Relaxed structures from a DFT study of B on Al's site next to Ca on Al's site in AlN (P63mc)

They can include metastable forms and reference structures, such as a clean host or a free molecule. Learned potentials proposed many of the starting structures, and made any amorphous part.

A periodic cell (Al148BCaN150, charge +1, net moment 2 μB), relaxed in DD-r2SCAN (23.6% exact exchange):
300
Lattice="15.468 0 0 -7.734 13.3956 0 0 0 14.8518" pbc="T T T"
Al 0.033 1.807 0.004
Al 12.438 1.81 0.011
Al 1.558 4.474 -0.001
Al 10.835 4.459 0.001
Al -0.015 7.118 0
Al 3.11 7.14 0
Al 9.279 7.143 -0.001
Al 1.531 9.671 0.008
Al 7.728 9.83 0.004
Al 4.597 9.884 0.01
Al 6.236 12.543 0.014
B 3.632 12.812 0.149
N 3.444 12.705 1.573
N 1.546 9.584 1.825
N -0.358 12.705 1.764
N 0.028 1.802 1.891
N 3.101 1.794 1.888
N 6.169 1.818 1.876
N 9.299 1.757 1.887
N 12.438 1.85 1.889
N -1.535 4.47 1.887
N 1.558 4.466 1.888
N 4.649 4.467 1.886
N 7.747 4.459 1.888
N 10.837 4.464 1.891
N -3.097 7.137 1.889
N -0.021 7.101 1.887
N 3.123 7.108 1.887
N 9.284 7.143 1.889
N 6.195 7.15 1.887
N -4.641 9.822 1.89
N -1.544 9.819 1.884
N 4.633 9.844 1.89
N 7.739 9.827 1.893
N -6.175 12.51 1.886
N -3.13 12.51 1.878
N 6.27 12.523 1.891
Ca 1.578 11.71 2.279
Al 10.914 0.961 2.446
Al 4.731 11.632 2.442
Al 1.56 0.899 2.478
Al 4.631 0.903 2.478
Al 13.962 0.914 2.482
Al 7.705 1.022 2.522
Al 0.013 3.584 2.478
Al 3.1 3.579 2.475
Al 6.184 3.601 2.48
Al 9.296 3.579 2.473
Al 12.398 3.606 2.489
Al -1.553 6.24 2.483
Al 4.656 6.245 2.48
Al 1.553 6.25 2.471
Al 7.739 6.254 2.473
Al 10.825 6.252 2.478
Al -3.101 8.914 2.475
Al -0.003 8.875 2.482
Al 3.1 8.884 2.481
Al 6.188 8.936 2.472
Al 9.28 8.925 2.477
Al -4.663 11.602 2.481
Al -1.671 11.561 2.519
Al 7.77 11.608 2.488
N 10.842 0.878 4.331
N 4.632 11.629 4.331
N 1.554 0.894 4.368
N 4.647 0.893 4.367
N 7.736 0.895 4.375
N 13.933 0.899 4.367
N 0.005 3.576 4.368
N 3.101 3.574 4.365
N 6.193 3.571 4.367
N 9.287 3.562 4.361
N 12.378 3.575 4.374
N -1.55 6.248 4.372
N 7.736 6.249 4.364
N 10.826 6.248 4.367
N 1.551 6.254 4.365
N 4.648 6.251 4.37
N -3.094 8.929 4.364
N -0.004 8.924 4.373
N 3.096 8.929 4.37
N 6.186 8.937 4.362
N 9.28 8.929 4.367
N -4.64 11.609 4.368
N -1.551 11.608 4.377
N 7.74 11.61 4.373
N 1.544 11.624 4.53
Al 4.635 9.833 4.94
Al 6.19 12.508 4.948
Al 0.01 1.792 4.956
Al 3.097 1.791 4.953
Al 6.183 1.793 4.97
Al 9.298 1.778 4.955
Al 12.385 1.786 4.951
Al -1.541 4.465 4.961
Al 1.553 4.469 4.951
Al 4.644 4.469 4.956
Al 7.741 4.465 4.954
Al 10.831 4.465 4.957
Al -3.094 7.141 4.954
Al 0.002 7.139 4.955
Al 3.098 7.145 4.955
Al 6.19 7.149 4.952
Al 9.281 7.143 4.953
Al -4.642 9.82 4.954
Al -1.544 9.812 4.964
Al 1.546 9.827 4.968
Al 7.734 9.823 4.955
Al -6.186 12.506 4.96
Al -3.102 12.507 4.968
Al -0.001 12.5 5.002
Al 3.095 12.502 4.995
N 0.002 1.787 6.845
N 3.096 1.788 6.842
N 9.288 1.78 6.844
N 12.375 1.785 6.84
N -1.546 4.462 6.848
N 1.551 4.465 6.841
N 4.645 4.466 6.844
N 7.739 4.464 6.844
N 10.827 4.462 6.846
N -3.096 7.142 6.842
N -0.002 7.137 6.844
N 3.098 7.143 6.845
N 6.19 7.148 6.843
N 9.28 7.143 6.843
N -4.644 9.822 6.842
N 4.64 9.833 6.836
N 7.732 9.824 6.845
N -6.189 12.505 6.846
N 6.187 12.504 6.839
N 6.189 1.79 6.853
N -1.551 9.823 6.851
N 1.545 9.803 6.867
N -3.101 12.504 6.85
N -0.024 12.516 6.883
N 3.112 12.514 6.877
Al 1.549 0.896 7.428
Al 4.639 0.896 7.431
Al 7.735 0.901 7.447
Al 10.836 0.898 7.445
Al 13.924 0.893 7.428
Al 0.005 3.574 7.427
Al 3.096 3.575 7.427
Al 6.19 3.579 7.432
Al 9.283 3.569 7.432
Al 12.376 3.57 7.429
Al -1.549 6.248 7.426
Al 10.825 6.249 7.428
Al 1.55 6.251 7.425
Al 4.644 6.253 7.427
Al 7.734 6.252 7.429
Al -3.1 8.926 7.426
Al -0.003 8.921 7.43
Al 3.099 8.929 7.431
Al 6.183 8.935 7.428
Al 9.277 8.929 7.427
Al -4.648 11.607 7.429
Al -1.56 11.607 7.442
Al 1.544 11.606 7.401
Al 4.649 11.611 7.441
Al 7.732 11.61 7.428
N 1.549 0.895 9.317
N 4.639 0.896 9.318
N 7.739 0.901 9.339
N 10.831 0.893 9.332
N 13.922 0.893 9.322
N 0.003 3.573 9.317
N 3.097 3.575 9.317
N 6.19 3.577 9.321
N 9.282 3.566 9.325
N 12.374 3.566 9.323
N -1.552 6.246 9.316
N 10.823 6.247 9.318
N 1.549 6.251 9.314
N 4.644 6.254 9.318
N 7.732 6.251 9.322
N -3.105 8.924 9.314
N -0.009 8.922 9.319
N 3.102 8.933 9.326
N 6.181 8.936 9.323
N 9.274 8.929 9.318
N -4.65 11.607 9.317
N -1.561 11.606 9.329
N 1.537 11.606 9.311
N 4.641 11.612 9.329
N 7.727 11.612 9.321
Al 0.003 1.789 9.899
Al 3.093 1.791 9.9
Al 6.182 1.793 9.898
Al 9.293 1.786 9.917
Al 12.377 1.783 9.911
Al -1.546 4.462 9.898
Al 1.55 4.467 9.899
Al 4.641 4.47 9.899
Al 7.738 4.466 9.906
Al 10.828 4.463 9.902
Al -3.098 7.139 9.898
Al -0.003 7.134 9.894
Al 3.095 7.143 9.897
Al 6.187 7.149 9.904
Al 9.279 7.144 9.902
Al -4.648 9.82 9.899
Al -1.559 9.812 9.89
Al 1.541 9.816 9.881
Al 4.641 9.832 9.916
Al 7.73 9.824 9.901
Al -6.194 12.505 9.898
Al -3.109 12.505 9.894
Al -0.009 12.499 9.886
Al 3.082 12.495 9.885
Al 6.184 12.505 9.91
N 0.006 1.791 11.79
N 3.095 1.792 11.791
N 6.184 1.793 11.788
N 9.31 1.77 11.821
N 12.373 1.772 11.81
N -1.547 4.457 11.789
N 1.552 4.468 11.791
N 4.644 4.471 11.79
N 7.745 4.461 11.801
N 10.829 4.46 11.794
N -3.1 7.137 11.789
N -0.005 7.129 11.782
N 3.095 7.146 11.786
N 9.279 7.143 11.793
N 6.188 7.157 11.799
N -4.65 9.821 11.79
N -1.564 9.81 11.777
N 1.534 9.81 11.779
N 7.728 9.827 11.793
N 4.635 9.857 11.82
N -6.199 12.507 11.789
N -3.117 12.508 11.781
N -0.022 12.5 11.792
N 3.059 12.484 11.784
N 6.172 12.509 11.809
Al 7.733 0.905 12.337
Al -0.019 8.912 12.348
Al -1.585 11.593 12.327
Al 1.522 11.589 12.326
Al 10.849 0.845 12.387
Al 1.551 0.897 12.372
Al 4.636 0.896 12.366
Al 13.936 0.902 12.378
Al 0.006 3.577 12.372
Al 3.097 3.578 12.373
Al 6.188 3.58 12.37
Al 9.292 3.564 12.383
Al 12.375 3.569 12.368
Al -1.552 6.243 12.368
Al 10.823 6.247 12.374
Al 1.548 6.254 12.372
Al 4.642 6.257 12.372
Al 7.734 6.254 12.377
Al -3.108 8.92 12.371
Al 3.093 8.93 12.359
Al 6.18 8.946 12.384
Al 9.272 8.929 12.374
Al -4.658 11.607 12.365
Al 4.608 11.649 12.389
Al 7.727 11.611 12.368
N 7.74 0.919 14.229
N -0.041 8.898 14.232
N 3.11 8.932 14.24
N -1.617 11.587 14.218
N 10.922 0.719 14.319
N 1.56 0.896 14.264
N 4.649 0.893 14.263
N 13.958 0.914 14.271
N 9.308 3.522 14.279
N 0.01 3.583 14.264
N 3.103 3.579 14.265
N 6.195 3.583 14.26
N 12.375 3.565 14.259
N -1.56 6.24 14.257
N 10.82 6.24 14.266
N 1.552 6.262 14.266
N 4.65 6.257 14.26
N 7.733 6.25 14.269
N -3.112 8.919 14.265
N 9.267 8.928 14.267
N 6.157 8.978 14.277
N 1.293 11.465 14.255
N -4.664 11.603 14.257
N 7.725 11.612 14.26
N 4.536 11.782 14.318
Al -0.15 12.561 14.721
Al 9.319 1.722 14.85
Al 3.101 1.796 14.849
Al 6.183 1.811 14.832
Al -1.54 4.465 14.85
Al 4.648 4.476 14.847
Al 7.749 4.456 14.846
Al -3.101 7.134 14.848
Al 6.183 7.164 14.848
Al -4.654 9.818 14.848
Al -1.565 9.806 14.835
Al -6.192 12.508 14.848
Al -3.138 12.503 14.834

A periodic cell (Al148BCaN150, net moment 1 μB), relaxed in DD-r2SCAN (23.6% exact exchange):
300
Lattice="15.468 0 0 -7.734 13.3956 0 0 0 14.8518" pbc="T T T"
Al 9.311 1.714 0.007
Al 0.034 1.806 0.006
Al 3.107 1.793 0.002
Al 6.192 1.8 0.001
Al 12.434 1.81 0.013
Al -1.542 4.465 0
Al 1.559 4.474 0.002
Al 4.652 4.472 -0.001
Al 10.831 4.457 0.005
Al -3.101 7.138 -0.001
Al -0.017 7.122 0.003
Al 3.108 7.142 0.001
Al 9.278 7.143 0
Al 1.523 9.681 0.002
Al -4.651 9.821 -0.001
Al 7.729 9.831 0.005
Al 4.593 9.886 0.007
Al -6.185 12.507 0
Al -3.122 12.5 0.003
Al 6.238 12.543 0.013
Al -0.136 12.554 0.002
B 3.64 12.818 0.145
N 3.475 12.723 1.564
N 1.547 9.549 1.811
N -0.238 12.64 1.811
N 0.029 1.803 1.893
N 3.099 1.795 1.89
N 6.165 1.838 1.887
N 9.296 1.766 1.889
N 12.439 1.856 1.891
N -1.537 4.471 1.889
N 1.557 4.466 1.89
N 4.649 4.471 1.889
N 7.744 4.467 1.889
N 10.832 4.466 1.894
N -3.101 7.14 1.891
N -0.026 7.097 1.889
N 3.127 7.1 1.887
N 9.281 7.145 1.89
N 6.194 7.153 1.889
N -4.648 9.82 1.891
N -1.551 9.822 1.886
N 4.63 9.847 1.889
N 7.737 9.828 1.894
N -6.178 12.509 1.889
N -3.148 12.504 1.889
N 6.28 12.524 1.891
Ca 1.653 11.671 2.332
Al 10.902 0.967 2.438
Al 4.741 11.638 2.438
Al 1.563 0.898 2.478
Al 4.643 0.896 2.469
Al 7.686 0.924 2.476
Al 13.96 0.916 2.481
Al 0.012 3.585 2.478
Al 3.103 3.578 2.474
Al 6.186 3.593 2.481
Al 9.286 3.568 2.472
Al 12.393 3.609 2.489
Al -1.557 6.243 2.482
Al 4.657 6.241 2.481
Al 1.55 6.252 2.469
Al 7.738 6.254 2.474
Al 10.823 6.253 2.478
Al -3.096 8.929 2.473
Al -0.011 8.884 2.474
Al 3.096 8.874 2.476
Al 6.186 8.938 2.472
Al 9.28 8.926 2.478
Al -4.653 11.605 2.482
Al -1.593 11.624 2.474
Al 7.775 11.608 2.489
N 10.842 0.877 4.329
N 4.633 11.631 4.329
N 1.552 0.894 4.37
N 4.644 0.895 4.365
N 7.731 0.898 4.369
N 13.932 0.899 4.368
N 0.003 3.577 4.37
N 3.099 3.576 4.367
N 6.191 3.579 4.372
N 9.285 3.566 4.363
N 12.376 3.577 4.376
N -1.553 6.247 4.373
N 10.824 6.249 4.369
N 1.55 6.254 4.365
N 4.648 6.252 4.372
N 7.734 6.252 4.366
N -3.098 8.928 4.366
N -0.005 8.923 4.371
N 3.096 8.926 4.369
N 6.184 8.938 4.363
N 9.277 8.929 4.369
N -4.647 11.607 4.373
N -1.556 11.609 4.371
N 7.738 11.61 4.376
N 1.555 11.615 4.588
Al 3.1 1.789 4.95
Al 9.286 1.774 4.938
Al 12.38 1.786 4.948
Al 1.552 4.469 4.95
Al -1.547 9.824 4.948
Al 4.632 9.835 4.938
Al 6.19 12.509 4.948
Al 0.009 1.792 4.955
Al 6.189 1.79 4.954
Al -1.543 4.466 4.96
Al 4.645 4.468 4.956
Al 7.739 4.464 4.952
Al 10.826 4.465 4.955
Al -3.096 7.144 4.952
Al -0.001 7.142 4.951
Al 3.097 7.144 4.954
Al 6.189 7.15 4.952
Al 9.279 7.144 4.953
Al -4.642 9.822 4.952
Al 1.543 9.82 4.979
Al 7.732 9.824 4.955
Al -6.185 12.506 4.96
Al -3.097 12.503 4.951
Al -0.005 12.502 4.979
Al 3.098 12.505 5.007
N 0.002 1.787 6.845
N 3.095 1.789 6.841
N 6.187 1.793 6.846
N 9.289 1.781 6.836
N 12.376 1.787 6.839
N -1.546 4.461 6.848
N 1.55 4.465 6.841
N 4.643 4.467 6.846
N 7.739 4.466 6.845
N 10.827 4.463 6.846
N -3.098 7.141 6.843
N -0.004 7.135 6.843
N 3.099 7.141 6.846
N 6.189 7.149 6.845
N 9.279 7.144 6.844
N -4.646 9.822 6.843
N -1.552 9.821 6.843
N 4.64 9.834 6.836
N 7.731 9.825 6.846
N -6.191 12.506 6.848
N -3.104 12.505 6.843
N 6.189 12.504 6.839
N 1.545 9.792 6.875
N -0.029 12.518 6.875
N 3.122 12.519 6.886
Al 1.55 0.896 7.427
Al 4.641 0.895 7.424
Al 7.733 0.9 7.433
Al 10.834 0.902 7.444
Al 13.922 0.894 7.427
Al 0.004 3.574 7.427
Al 3.096 3.574 7.426
Al 6.189 3.575 7.428
Al 9.282 3.567 7.428
Al 12.375 3.571 7.428
Al -1.55 6.248 7.425
Al 10.825 6.25 7.427
Al 1.548 6.251 7.424
Al 4.644 6.252 7.428
Al 7.734 6.252 7.429
Al -3.098 8.928 7.422
Al -0.008 8.92 7.429
Al 3.099 8.927 7.433
Al 6.183 8.935 7.428
Al 9.278 8.929 7.427
Al -4.645 11.609 7.425
Al -1.56 11.609 7.429
Al 1.541 11.607 7.377
Al 4.651 11.611 7.444
Al 7.733 11.611 7.428
N 1.549 0.896 9.318
N 4.64 0.895 9.314
N 7.739 0.903 9.327
N 10.83 0.896 9.331
N 13.922 0.894 9.322
N 0.003 3.573 9.318
N 3.096 3.574 9.317
N 6.19 3.575 9.319
N 9.282 3.565 9.323
N 12.374 3.566 9.322
N -1.553 6.246 9.315
N 10.823 6.247 9.318
N 1.548 6.251 9.314
N 4.644 6.253 9.319
N 7.732 6.251 9.322
N -3.105 8.924 9.312
N -0.013 8.92 9.317
N 3.104 8.931 9.327
N 6.181 8.935 9.323
N 9.274 8.929 9.318
N -4.649 11.608 9.315
N -1.562 11.604 9.317
N 1.538 11.605 9.295
N 4.644 11.611 9.331
N 7.728 11.613 9.322
Al 0.004 1.789 9.9
Al 3.097 1.789 9.9
Al 6.186 1.789 9.898
Al 9.288 1.783 9.917
Al 12.376 1.783 9.912
Al -1.547 4.462 9.898
Al 1.55 4.467 9.9
Al 4.643 4.467 9.9
Al 7.737 4.464 9.905
Al 10.827 4.462 9.902
Al -3.098 7.141 9.898
Al -0.004 7.135 9.894
Al 3.095 7.143 9.898
Al 6.187 7.149 9.905
Al 9.279 7.144 9.903
Al -4.646 9.822 9.898
Al -1.559 9.817 9.89
Al 1.539 9.818 9.874
Al 4.641 9.832 9.917
Al 7.731 9.825 9.902
Al -6.19 12.505 9.898
Al -3.104 12.504 9.894
Al -0.009 12.499 9.874
Al 3.079 12.495 9.879
Al 6.185 12.506 9.912
N 0.007 1.791 11.791
N 3.098 1.79 11.791
N 6.188 1.789 11.786
N 9.306 1.767 11.819
N 12.373 1.773 11.808
N -1.548 4.457 11.789
N 1.552 4.467 11.791
N 4.646 4.469 11.79
N 7.745 4.46 11.799
N 10.827 4.46 11.793
N -3.1 7.138 11.789
N -0.005 7.128 11.78
N 3.096 7.144 11.786
N 9.279 7.144 11.793
N 6.188 7.157 11.799
N -4.649 9.822 11.789
N -1.563 9.815 11.775
N 1.534 9.808 11.768
N 7.729 9.827 11.793
N 4.637 9.856 11.819
N -6.195 12.507 11.789
N -3.111 12.507 11.78
N -0.02 12.5 11.768
N 3.06 12.484 11.777
N 6.175 12.509 11.808
Al -0.02 8.915 12.347
Al -1.57 11.601 12.347
Al 1.516 11.592 12.327
Al 10.845 0.844 12.387
Al 1.554 0.896 12.374
Al 4.643 0.893 12.374
Al 7.733 0.889 12.357
Al 13.936 0.902 12.38
Al 0.006 3.577 12.374
Al 3.1 3.576 12.376
Al 6.191 3.573 12.374
Al 9.29 3.559 12.385
Al 12.374 3.568 12.37
Al -1.553 6.245 12.37
Al 10.824 6.247 12.376
Al 1.547 6.254 12.374
Al 4.642 6.255 12.374
Al 7.733 6.251 12.378
Al -3.104 8.925 12.373
Al 3.089 8.932 12.357
Al 6.18 8.946 12.385
Al 9.275 8.93 12.376
Al -4.65 11.608 12.37
Al 4.606 11.65 12.387
Al 7.73 11.612 12.37
N 7.742 0.907 14.235
N -0.045 8.893 14.226
N 3.11 8.931 14.235
N 1.29 11.462 14.228
N -1.602 11.59 14.226
N 10.926 0.723 14.312
N 1.561 0.897 14.266
N 4.65 0.893 14.266
N 13.959 0.915 14.272
N 9.307 3.522 14.278
N 0.01 3.584 14.266
N 3.103 3.578 14.266
N 6.195 3.579 14.26
N 12.374 3.567 14.259
N -1.561 6.239 14.258
N 10.819 6.241 14.267
N 1.551 6.26 14.266
N 4.65 6.256 14.26
N 7.732 6.251 14.269
N -3.112 8.92 14.264
N 9.267 8.929 14.267
N 6.157 8.979 14.278
N -4.659 11.604 14.258
N 7.729 11.613 14.259
N 4.542 11.781 14.312
Al 7.748 4.452 14.849
Al 6.182 7.163 14.849
Al -1.562 9.815 14.844

A periodic cell (Al148BCaN150, charge -1), relaxed in DD-r2SCAN (23.6% exact exchange):
300
Lattice="15.468 0 0 -7.734 13.3956 0 0 0 14.8518" pbc="T T T"
Al 9.309 1.696 0.001
Al 0.031 1.805 0.007
Al 3.107 1.791 0.002
Al 6.198 1.785 0
Al 12.424 1.798 0.015
Al -1.545 4.463 0.001
Al 1.557 4.475 0.002
Al 4.65 4.472 -0.001
Al 10.829 4.452 0.004
Al -3.101 7.137 -0.001
Al -0.016 7.129 0.004
Al 9.275 7.142 0
Al 3.097 7.155 0
Al -4.652 9.822 -0.001
Al 7.722 9.833 0.004
Al 4.576 9.894 0.001
Al -6.189 12.506 0.001
Al -3.115 12.498 0.004
Al 6.222 12.541 0.015
B 3.571 12.779 0.132
N 3.503 12.74 1.575
N 1.54 9.528 1.796
N -0.26 12.646 1.796
N 0.029 1.804 1.894
N 3.098 1.795 1.891
N 6.161 1.841 1.887
N 9.296 1.764 1.888
N 12.444 1.864 1.895
N -1.538 4.472 1.891
N 1.556 4.466 1.891
N 4.648 4.47 1.89
N 7.743 4.467 1.889
N 10.83 4.466 1.895
N -3.104 7.138 1.892
N -0.031 7.09 1.891
N 3.127 7.096 1.887
N 9.278 7.144 1.891
N 6.192 7.153 1.889
N -4.652 9.819 1.892
N -1.557 9.818 1.884
N 4.628 9.85 1.888
N 7.736 9.827 1.895
N -6.178 12.509 1.891
N -3.157 12.505 1.891
N 6.289 12.525 1.895
Ca 1.655 11.673 2.211
Al 10.908 0.963 2.433
Al 4.741 11.646 2.433
Al 1.563 0.897 2.477
Al 4.644 0.894 2.467
Al 7.684 0.915 2.462
Al 13.958 0.915 2.478
Al 0.011 3.585 2.477
Al 3.102 3.578 2.474
Al 6.185 3.591 2.479
Al 9.285 3.561 2.467
Al 12.393 3.61 2.489
Al -1.559 6.243 2.482
Al 4.655 6.242 2.479
Al 1.548 6.255 2.467
Al 7.735 6.253 2.472
Al 10.821 6.252 2.477
Al -3.097 8.93 2.47
Al -0.01 8.884 2.461
Al 3.087 8.878 2.462
Al 6.179 8.941 2.467
Al 9.277 8.926 2.477
Al -4.655 11.605 2.482
Al -1.592 11.625 2.461
Al 7.775 11.608 2.489
N 10.845 0.884 4.328
N 4.64 11.631 4.328
N 1.552 0.895 4.371
N 4.643 0.895 4.365
N 7.731 0.901 4.361
N 13.933 0.901 4.368
N 0.003 3.577 4.371
N 3.099 3.576 4.368
N 6.19 3.579 4.372
N 9.285 3.567 4.361
N 12.377 3.58 4.378
N -1.554 6.247 4.375
N 10.822 6.25 4.369
N 1.549 6.254 4.365
N 4.647 6.251 4.372
N 7.733 6.252 4.366
N -3.101 8.927 4.365
N -0.008 8.922 4.365
N 3.098 8.925 4.361
N 6.184 8.938 4.361
N 9.276 8.928 4.369
N -4.648 11.606 4.375
N -1.559 11.608 4.365
N 7.741 11.609 4.378
N 1.559 11.617 4.526
Al 3.101 1.789 4.949
Al 6.191 1.787 4.95
Al 9.285 1.772 4.931
Al 12.38 1.786 4.945
Al 1.552 4.471 4.949
Al -0.002 7.146 4.948
Al 3.096 7.148 4.95
Al -1.546 9.825 4.941
Al 1.543 9.831 4.948
Al 4.629 9.836 4.931
Al -3.094 12.502 4.948
Al 0.004 12.497 4.948
Al 6.189 12.509 4.945
Al 0.009 1.792 4.954
Al -1.544 4.467 4.96
Al 4.644 4.468 4.955
Al 7.738 4.463 4.95
Al 10.825 4.464 4.954
Al -3.097 7.145 4.951
Al 9.278 7.144 4.953
Al 6.187 7.15 4.95
Al -4.643 9.821 4.951
Al 7.731 9.823 4.954
Al -6.185 12.506 4.96
Al 3.092 12.503 4.979
N 0.002 1.788 6.846
N 3.095 1.789 6.841
N 6.188 1.791 6.844
N 9.288 1.781 6.832
N 12.376 1.788 6.838
N -1.546 4.463 6.849
N 1.549 4.466 6.841
N 4.643 4.468 6.846
N 7.738 4.466 6.843
N 10.826 4.463 6.846
N -3.099 7.142 6.842
N -0.004 7.137 6.841
N 3.098 7.144 6.844
N 6.189 7.149 6.843
N 9.278 7.144 6.844
N -4.646 9.822 6.842
N -1.551 9.822 6.839
N 4.639 9.833 6.832
N 7.731 9.824 6.846
N -6.19 12.506 6.849
N -3.102 12.504 6.841
N 6.189 12.505 6.838
N 1.545 9.799 6.853
N -0.023 12.515 6.853
N 3.118 12.518 6.866
Al 1.55 0.896 7.428
Al 4.642 0.894 7.422
Al 7.735 0.892 7.428
Al 10.832 0.896 7.438
Al 13.921 0.894 7.427
Al 0.003 3.575 7.428
Al 3.096 3.574 7.426
Al 6.189 3.573 7.426
Al 9.281 3.564 7.426
Al 12.374 3.57 7.428
Al 10.824 6.25 7.428
Al -1.549 6.251 7.425
Al 1.547 6.254 7.422
Al 4.642 6.254 7.426
Al 7.732 6.251 7.429
Al -3.096 8.93 7.421
Al -0.002 8.927 7.424
Al 3.093 8.933 7.428
Al 6.179 8.936 7.426
Al 9.277 8.93 7.428
Al -4.643 11.609 7.425
Al -1.552 11.611 7.424
Al 1.541 11.607 7.376
Al 4.644 11.613 7.438
Al 7.731 11.612 7.428
N 1.549 0.896 9.318
N 4.64 0.895 9.311
N 7.74 0.896 9.323
N 10.829 0.893 9.324
N 13.922 0.894 9.321
N 0.002 3.574 9.318
N 3.096 3.574 9.316
N 6.189 3.574 9.317
N 9.281 3.565 9.321
N 12.373 3.566 9.321
N -1.553 6.247 9.314
N 10.822 6.247 9.318
N 1.548 6.251 9.311
N 4.642 6.254 9.317
N 7.731 6.25 9.322
N -3.103 8.926 9.311
N -0.007 8.926 9.314
N 3.098 8.935 9.323
N 6.18 8.936 9.321
N 9.274 8.929 9.318
N -4.647 11.608 9.314
N -1.555 11.607 9.314
N 1.539 11.606 9.284
N 4.64 11.613 9.324
N 7.727 11.613 9.321
Al 0.002 1.788 9.901
Al 3.097 1.788 9.901
Al 6.189 1.784 9.898
Al 9.288 1.778 9.917
Al 12.371 1.78 9.912
Al -1.547 4.463 9.9
Al 1.55 4.469 9.901
Al 4.643 4.468 9.901
Al 7.737 4.462 9.906
Al 10.825 4.461 9.903
Al -3.097 7.143 9.9
Al -0.003 7.142 9.895
Al 3.092 7.148 9.898
Al 6.185 7.15 9.906
Al 9.278 7.144 9.904
Al -4.645 9.822 9.9
Al -1.554 9.82 9.892
Al 1.539 9.833 9.899
Al 4.636 9.835 9.917
Al 7.728 9.825 9.903
Al -6.19 12.504 9.9
Al -3.098 12.503 9.895
Al 0.004 12.493 9.899
Al 3.071 12.491 9.896
Al 6.179 12.505 9.912
N 0.006 1.79 11.791
N 3.097 1.79 11.791
N 6.187 1.787 11.784
N 9.305 1.768 11.814
N 12.372 1.773 11.806
N -1.549 4.458 11.789
N 1.551 4.468 11.791
N 4.645 4.469 11.79
N 7.743 4.46 11.799
N 10.826 4.459 11.793
N -3.101 7.138 11.789
N -0.006 7.13 11.778
N 3.094 7.145 11.784
N 9.277 7.143 11.794
N 6.186 7.156 11.799
N -4.65 9.821 11.789
N -1.564 9.814 11.773
N 1.535 9.821 11.786
N 7.727 9.827 11.793
N 4.636 9.855 11.814
N -6.196 12.506 11.789
N -3.109 12.506 11.778
N -0.009 12.495 11.786
N 3.059 12.484 11.779
N 6.174 12.508 11.806
Al 10.841 0.837 12.395
Al 1.553 0.896 12.376
Al 4.644 0.89 12.376
Al 7.734 0.882 12.365
Al 13.932 0.9 12.383
Al 0.005 3.577 12.376
Al 3.099 3.576 12.377
Al 6.19 3.569 12.376
Al 9.288 3.554 12.387
Al 12.373 3.565 12.373
Al -1.551 6.247 12.373
Al 10.823 6.246 12.377
Al 1.545 6.258 12.376
Al 4.638 6.257 12.376
Al 7.731 6.25 12.38
Al -3.102 8.927 12.376
Al -0.015 8.923 12.361
Al 3.083 8.938 12.365
Al 6.174 8.948 12.387
Al 9.273 8.931 12.378
Al -4.647 11.609 12.373
Al -1.561 11.601 12.361
Al 7.726 11.613 12.373
Al 4.597 11.651 12.395
Al 1.527 11.599 12.479
N 7.737 0.902 14.235
N -0.054 8.879 14.23
N 3.102 8.929 14.235
N -1.619 11.59 14.23
N 10.927 0.735 14.313
N 1.559 0.897 14.267
N 4.644 0.893 14.266
N 13.96 0.916 14.273
N 9.304 3.52 14.279
N 0.009 3.582 14.267
N 3.101 3.577 14.267
N 6.192 3.575 14.261
N 12.374 3.563 14.261
N -1.564 6.234 14.259
N 7.728 6.249 14.27
N 10.816 6.238 14.268
N 1.548 6.256 14.266
N 4.644 6.256 14.261
N -3.118 8.917 14.265
N 9.263 8.929 14.268
N 6.153 8.978 14.279
N 1.422 11.538 14.325
N -4.664 11.605 14.259
N 7.725 11.615 14.261
N 4.552 11.776 14.313
Al 7.745 4.446 14.848
Al 6.176 7.165 14.848
Al -1.557 9.818 14.838
Al 1.505 9.769 14.819
Al -0.069 12.495 14.819
